Q: What does GGA-PBE give for monoclinic NiCdZn₂O₄ (space group Cm)?
A: The average of the 4 shortest interatomic distances from the Ni site is 1.996 Å.